Compound; Case; Method; Remark; Result
SiO2(101) (α-cristobalite, single SiOH: 4.9 nm⁻²); "Si atom (in C6H18BiClSbSi2; bonded to 3 C and Sb; one of 2 alike) of the adsorbed product of the step O-BiCl2* + Sb(SiMe3)3 → O-BiCl(Sb(SiMe3)2)* + SiMe3Cl (earlier: BiCl3 binds at O-H and loses Cl as HCl), θ = 0.61 nm⁻²"; r²SCAN ΔSCF on r²SCAN+rVV10 geometries; "its lab check passed, but had no case like this; the product may have lower forms; less sure, as electrons probably drifted into a level that the hole pulls down"; "BE(Si 2p3/2) relative to E_vac of the surface prior to adsorption (single-line experimental calibration) 105.38 eV; binding energy offset of the silicon 2p3/2 photoemission peak from the substrate's own peak -3.27 eV; final-state contribution to the Si 2p3/2 core-level shift relative to the substrate peak -1.16 eV"
GaN(0001) with its top Ga layer fully capped by OH and H2O in a 3:1 ratio; "Si atom (in Cl5Si2; bonded to 2 Cl and Si, and to O of the surface) of the adsorbed product of the step O-H* + Si2Cl6 → O-Si(SiCl3)Cl2* + HCl (SiCl3 = trichlorosilyl), θ = 0.95 nm⁻²"; HSE06 ΔSCF on r²SCAN+rVV10 geometries; "its lab check passed, but had no case like this; the slab has an unscreened polarization field; the surface is metastable, as it has a lower form; the slab's own field lowers the top's lines by roughly 0.2 eV against the substrate's; the product may have lower forms"; BE(Si 2p3/2) relative to E_vac of the surface prior to adsorption (single-line experimental calibration) 107.30 eV